Crystal, Space group, Case, Functional, Remark, Result, measured
Mo3Ir, Pm-3n, -, r2SCAN, -, lattice constant a 4.974 Å; density 12.96 g/cm³; mean distance to the nearest neighbour 2.560 Å; mean distance from Ir to its 12 nearest neighbours 2.781 Å, a = 4.959 Å (A15)
Sc2HfIn intermetallic, P4/mmm, -, PBEsol, -, computed band gap 0.0 eV, -
CaZrIr2 intermetallic, P4/mmm, "-4.5% biaxial strain in the (001) plane, other dimensions held", r2SCAN, -, mean distance to the nearest neighbour 2.775 Å; shortest distance from Ca to its first shell of neighbours 2.945 Å; longest distance from Ca to its first shell of neighbours 3.584 Å, -
PdCuAl2 intermetallic, Fm-3m, -, RPA@r2SCAN, -, formation energy -0.6 eV per atom, -
GeNb3C3Sn, Pmm2, -, r2SCAN+rVV10, -, longest distance from C to its first shell of neighbours 2.171 Å, -
Sr2SnO4 (strontium tin oxide), Cmce, -, HSE06, without LO-TO splitting, highest zone-center phonon frequency 768 cm⁻¹, -
chalcopyrite CuBSe2, -, +1.5% uniaxial strain along [110], PBEsol, -, "energy relative to the unstrained cell 1.645 meV/atom; uniaxial stress, positive in tension 2.100 GPa", -
W2IrNi intermetallic, Pmmm, on the lattice of W2IrPt, r2SCAN, -, mean distance to the nearest neighbour 2.719 Å; mean distance from the Ni site to its 12 nearest neighbours 2.768 Å, -
Zn3Cd2HgTe6 (zinc cadmium mercury telluride), P3m1, -, PBEsol, -, mean electron effective mass 0.04 electron masses, -
GeSe2, P63mc, -1.5% biaxial strain in the (0001) plane, optPBE-vdW, -, volume 24 Å³ per atom, -
Sc4PSb3, Cmmm, -, PBEsol, -, density of states within about 0.2 eV of the Fermi level 0.196 states/eV per atom; shear modulus (Hill average) 41.83 GPa; Young's modulus (Hill average) 106.6 GPa; Poisson's ratio (Hill average) 0.274; longitudinal speed of sound in a polycrystal 5.063 km/s; transverse speed of sound in a polycrystal 2.825 km/s, -
Li2Pb2S3 (lithium lead sulfide), C2/m, -, PET-OMAD-S (machine-learned potential), -, lowest optical phonon at the zone centre (negative if imaginary) 43.70 cm⁻¹, -
Ba2AuP (barium gold phosphide), Fm-3m, -, r2SCAN+D3(BJ), -, volume 30 Å³ per atom, -
Zr3MoN4 (zirconium molybdenum nitride), Pmm2, -, PBEsol, -, elastic Debye temperature 656.9 K, -
La2AsBi, R-3m, -, MACE-MPA-0 (machine-learned potential), -, bulk modulus 51 GPa, -
Au2HgSiSSe3, Cm, -, PET-OMAD-S (machine-learned potential), -, volume 23 Å³ per atom, -
InAl3Sb4 (indium aluminum antimonide), P-43m, at 3 GPa, PBEsol, -, volume 29 Å³ per atom, -
Ca4N2HI, R-3m, -, PBEsol, -, elastic constant C13 23.51 GPa; elastic constant C33 81.91 GPa; elastic constant C44 30.74 GPa; Poisson's ratio (Hill average) 0.217; longitudinal speed of sound in a polycrystal 5.506 km/s; transverse speed of sound in a polycrystal 3.308 km/s, -
Ba2IrH5 (barium iridium hydride), I4mm, -, MACE-MPA-0 (machine-learned potential), without LO-TO splitting, highest zone-center phonon frequency 1845 cm⁻¹, -
stannite-type Cu2CdSiTe4, -, -, r2SCAN, without LO-TO splitting, highest zone-center phonon frequency 350 cm⁻¹, -
NbNi2Cu intermetallic, P4/mmm, on the lattice of NbIr2Cu, PBEsol+SOC, -, net magnetic moment 0.4 μB per atom, -
SiGe4C, I-4m2, at 3 GPa, mBEEF, -, density of states within about 0.2 eV of the Fermi level 0.022 states/eV per atom, -
ZnHfPtPd intermetallic, F-43m, -, PBEsol, -, "density of states within about 0.2 eV of the Fermi level 0.502 states/eV per atom; mean Fermi velocity 5.771 10⁵ m/s; Drude plasma energy (mean over directions) 5.463 eV; resistivity times mean free path, ρλ (mean over directions) 10.08 10⁻¹⁶ Ω m²", -
Cu2ZnSnS4 (copper zinc tin sulfide), I-42m, "+2.25% uniaxial strain along [100], other dimensions held", PBEsol, -, "energy relative to the unstrained cell 3.112 meV/atom; uniaxial stress, positive in tension 2.268 GPa", -
LaPdZnGe2 (lanthanum palladium zinc germanide), I-4m2, -2% biaxial strain in the (110) plane, r2SCAN, -, volume 19 Å³ per atom, -
PtPdCo3Ni intermetallic, R3m, -, r2SCAN+rVV10, -, net magnetic moment 1.2 μB per atom, -
Ga2SeSTe, Cc, -, r2SCAN, -, mean electronic relative permittivity 6.073; long-wavelength refractive index (mean over directions) 2.464, -
ZnInF6 (zinc indium fluoride), R-3, +1.8% shear strain between [0001] and [1-100], r2SCAN+D3(BJ), -, density of states within about 0.2 eV of the Fermi level 0.935 states/eV per atom; energy relative to the unstrained cell 0.545 meV/atom; shear stress 0.750 GPa, -
MoNiAl2 intermetallic, P4/mmm, -, r2SCAN, -, formation energy -0.4 eV per atom, -
Pb2CdSn2S5 (lead cadmium tin sulfide), R-3m, -0.75% biaxial strain in the (0001) plane, PET-MAD-S 1.6 (machine-learned potential), -, lowest optical phonon at the zone centre (negative if imaginary) 33.08 cm⁻¹, -
MgPd2Zn3, P6/mmm, -, HISS, -, density of states within about 0.2 eV of the Fermi level 0.297 states/eV per atom, -
Ba2MgH6, P-3m1, -, DSH, -, computed smallest direct gap 4.646 eV, -